Computed values

r2SCAN meta-GGA gives CaGeIrO6 (space group #163) an effective mass of electrons of 2.00 mₑ.